1. 3R-molybdenum(IV) telluride, 2D form, 1 ML: rev-vdW-DF2 average nearest-neighbor distance 2.729 angstrom, distance between the outermost atomic planes 3.629 angstrom, a 3.530 angstrom
2. HfNbSi2O8 [I-4m2], Ge substituting for Si (site 1 of 2), 1 in 6: DFT (PBE) (remark: doubtful: the average over energy may be far from the value at the Fermi level itself, and can even change the other way) mean density of states in a window of roughly ±0.4 eV centred on EF 0.235 states/eV per atom